formula & symmetry & method & density of states at the Fermi energy including spin-orbit interaction [per eV per atom] \\
\hline
trigonal YMg₂Sb₂ & P-3m1 & r2SCAN+rVV10 & 0.34 \\